Simulation summary

CdIn2Se2S2 in C2
functional: PBEsol
ΔH_f: -0.56 eV atom⁻¹

Sc3In2AlN6 in P2/m
functional: LDA
remark: doubtful: it includes the strain energy of another functional's geometry
ΔH_f: -1.37 eV atom⁻¹

Bi2Sb2S3Se3 in P1
functional: SevenNet-0+D3(BJ) (machine-learned potential)
atomic volume: 25.9 Å³/atom

MgBi2O6 in Pmn21
functional: HSE03
calculated electronic band gap: 0.88 eV
expt.: MgBi2O6 (trirutile, P42/mnm): band gap = 1.61 eV

face-centered cubic Pt, substitutional Li, 1 out of 27
functional: PET-OMat-S (machine-learned potential)
energy of substitution: -1.80 eV

Ba2PbTiO6 in Cm, neutral Ba vacancy, 30-atom simulation cell
functional: PBE
mean outward relaxation of the nearest neighbours around the defect: 0.119 Å
greatest distance moved by any host atom: 0.204 Å

wurtzite AlN in P6_3mc, (10-10) slab, 10.8 Å slab
functional: RPBE
E_vac − E_VBM: 5.51 eV
expt.: AlN (P63mc): ionisation energy = 9.5 eV (air-exposed epitaxial film, unchanged after sputter and anneal, synchrotron ARUPS)

MnNi2Al in Fm-3m, (110) surface, 8.1 Å film
functional: PBEsol
mean NN distance: 2.426 Å
vertical distance between the film's topmost and bottommost nuclei: 6.176 Å
minimum atomic pair distance r_min: 2.367 Å